First-principles data

Calculations on outward transport of oxygen atoms at the NiSi2 (111) facet terminated by silicon (2.0 × 10¹⁴ O atoms/cm², migration from the most favorable site 2.58–5.16 Å deep to the most favorable one no deeper than 2.58 Å) with BEEF-vdW on rescaled rev-vdW-DF2 geometries (remark: not checked against measurements; a whole plane shifted sideways, so it may depend on the slab's size) yield an overall energy barrier without zero-point correction of 0.83 eV.
With B2GP-PLYP-D3(BJ)//ωB97X-D3(BJ), we obtain for the gas-phase dissociative electron attachment e⁻ + Mo(O)EtCl → MoEtCl⁻ (rearranged) + O (remark: not checked against measurements; a ground state's spin is unsure) a thermodynamic threshold energy at 0 K of 5.57 eV.
Calculations on an F atom (in a molecule with no bond to the surface; bonded to H; donating an H bond to O) of intact adsorbed HF on clean amorphous InGaZnO4 surface (coverage = 0.86/nm2) with PBEsol ΔSCF on r2SCAN+rVV10 geometries (remark: its lab check passed, but had no case like this; one small patch, and a learned potential made the glass; at best metastable, as a reacted form is lower) yield a F 1s core ionization energy (relative to the vacuum level of the surface with no adsorbate, calibrated using one experimental peak) of 690.63 eV.
With harmonic transition-state theory on rev-vdW-DF2, we obtain for the elementary step SiHF3* + * → SiF3* + H* on tetragonal WSi2(112) with Si termination (remark: this method missed its lab check on barriers) a log10(k1/s⁻¹), forward step, T = 200 °C of 6.1, a log10(k1/s⁻¹), forward step, T = 300 °C of 7.1, a log10(k1/s⁻¹), forward step, T = 400 °C of 7.8, a common logarithm of the rate constant of the back reaction in s⁻¹ per site, at 300 °C and unit coverages of -1.6 and a log10 γ at 300 °C, γ = reaction probability per gas-surface collision of -6.3.
Calculations on the reaction C4H9S* + H* → BuSH at a full inhibitor layer of butanethiol (bound by BuSH + OH* → C4H9S* + H2O; 3.0 per nm²) on hydroxylated monoclinic ZrO2(-111), with 4.5 bridging OH per nm² (1.33 nm² cell) with HSE06-D3(BJ)//r2SCAN+rVV10 (remark: r2SCAN+rVV10 missed its lab check on layers' densities and losses) yield a ΔE‡ of 1.08 eV, a reaction energy to the adsorbed products of 1.05 eV, a reaction energy after desorption of the gaseous product of 2.24 eV and a desorption energy E_des of the gas-phase product of 1.18 eV.
With r2SCAN+rVV10, we obtain for a Pca2_1 HfO2 (001) slab in vacuum (6 cation layers) (polar c axis, Cl⁻ adsorption on the positive face and H⁺ adsorption on the negative face, 1 of each per 26 Å² surface cell) (remark: not checked against measurements) a vertical distance from cation layer 1 to cation layer 2, counted from the surface with positive bound charge of 2.352 Å, a vertical distance from cation layer 2 to cation layer 3, counted from the surface with positive bound charge of 2.493 Å, a vertical distance from cation layer 3 to cation layer 4, counted from the surface with positive bound charge of 2.502 Å, a vertical distance from cation layer 4 to cation layer 5, counted from the surface with positive bound charge of 2.529 Å and a vertical distance from cation layer 5 to cation layer 6, counted from the surface with positive bound charge of 2.487 Å.
With r2SCAN+rVV10 with HSE06 band edges, we obtain for a Mo interstitial in monoclinic As2Se3 in P21/c (remark: a lower state may be missing; less sure for a partly filled d or f shell) a charge-state transition level (+1/0) referenced to the VBM of 0.88 eV, a charge-state transition level (+1/0) under the CBM of 1.12 eV, a charge-state transition level (0/-1) referenced to the VBM of 1.26 eV, a charge-state transition level (0/-1) under the CBM of 0.74 eV, a charge-state transition level (-1/-2) referenced to the VBM of 1.60 eV and a charge-state transition level (-1/-2) under the CBM of 0.40 eV.
With r²SCAN, we obtain for an O vacancy (charge +1; the missing O was bonded to 4 Zn; nearest metals Zn at 1.9 Å, Zn at 2.0 Å, Zn at 2.8 Å, Zn at 2.9 Å and Zn at 3.2 Å) in amorphous 1:3:6 indium-gallium-zinc oxide (remark: not checked against measurements; a learned potential made the glass; this form is never the stable one in HSE06) a square root of the second central moment of the full EPR spectrum due to In, Ga and H hyperfine interactions of 4.5 mT, a standard deviation of the full EPR spectrum due to In, Ga and H hyperfine splittings excluding the largest-contributing nucleus of 3.4 mT and a fractional spin participation ratio in a supercell of approximately 150 atoms of 0.050.